With r2SCAN, we obtain for interstitial Hf in monoclinic HfO2 [P21/c] (net spin 0 μB at charge +2 and 1 μB at charge +1) (remark: a lower electronic state was found; from an extrapolated curve; such barriers missed their lab check, and real ones can be far lower) a classical activation energy for electron capture at charge +2, from the CC diagram of 0.05 eV.
With ωB97M-V/SMD//B3LYP-D4 with 12 explicit outer waters plus a DLPNO-CCSD(T) correction found without them, we obtain for the solution equilibrium H₂O₂ ⇄ HO₂⁻ + H⁺ (solvent: water) (ligand, in any protonation state: peroxide) (remark: the method's mean absolute error on like measurements is 1.0 log units) a pK_a at 25 °C of 10.7.
Calculations on gaseous Ag(Me-amd) (name: (N,N'-dimethylacetamidinato)silver) with PBE0-D3(BJ)//ωB97X-D3(BJ) (remark: not checked against measurements) yield a VIE of 6.70 eV, a first adiabatic ionization energy of 6.53 eV, a vertical electron affinity EA_v of 0.59 eV, an adiabatic electron affinity EA_ad (anion undergoes rearrangement) of 0.96 eV and an anion vertical detachment energy (after anion rearrangement) of 1.60 eV.
With HSE06, we obtain for the F-O pair (Fᵢ–Oᵢ) in zinc blende Si₀.₅Ge₀.₅ (atomically ordered alloy, global-minimum geometry for each charge state q) (remark: not checked against measurements) a lowest principal value of the elastic dipole tensor for q = +1, E_F = E_VBM (positive = expansive) of 7.2 eV, a middle principal elastic dipole moment at charge +1, Fermi level at VBM (sign convention: positive expands the crystal) of 13.3 eV and a largest principal value of the elastic dipole tensor in charge state +1 with the Fermi level at the VBM (positive for lattice expansion) of 16.8 eV.
Calculations on a pair of neutral Mo and In atoms in vacuum (lowest-lying state found, measured from the free-atom dissociation limit) with scalar-relativistic r2SCAN (remark: not checked against measurements) yield an E_int at R = 2.4 Å of -0.380 eV and an E_int at R = 2.6 Å of -0.788 eV.
With r2SCAN, we obtain for a Zn atom (bonded to 4 O; 3.84 Å from the defect) at an O vacancy (charge 0; the missing O was bonded to 1 In and 2 Ga; nearest metals In at 1.6 Å, Ga at 1.6 Å, Ga at 2.5 Å, Ga at 3.3 Å and Ga at 3.6 Å) in low-density amorphous structure of InGaZnO₄ at 4.75 grams per cubic centimetre (remark: such values missed their lab check; a learned potential made the glass; includes a lasting rearrangement of the glass) an electric quadrupole interaction constant C_Q(⁶⁷Zn) of 31.8 MHz and an electric field gradient asymmetry parameter of 0.17.
Calculations on an O atom (bonded to 1 In, 2 Ga and 1 Zn; 2.80 Å from the defect) at an O vacancy holding one H (charge +1; as H on metal; the missing O was bonded to 2 Ga and 1 Zn; nearest metals Ga at 1.8 Å, Zn at 2.1 Å, Ga at 2.3 Å, Zn at 2.9 Å and In at 3.2 Å) in amorphous In-Ga-Zn oxide (In:Ga:Zn = 2:1:2) with HSE06 on r2SCAN geometries (remark: such values missed their lab check; a learned potential made the glass) yield a ¹⁷O quadrupolar coupling constant C_Q of 3.24 MHz.
With harmonic transition-state theory on optB88-vdW//rev-vdW-DF2, we obtain for the elementary step SiI₃OH* → SiI₂OH* + I* on Si-terminated MoSi₂(101̄1) (hexagonal phase) (remark: the same calculation in rev-vdW-DF2 missed its lab check on barriers) a log10(k_f/s⁻¹) at 200 °C of 5.1, a log10(k_f/s⁻¹) at 300 °C of 6.4, a log10(k_f/s⁻¹) at 400 °C of 7.3 and a log10 of the reactive sticking coefficient at 300 °C of -4.1.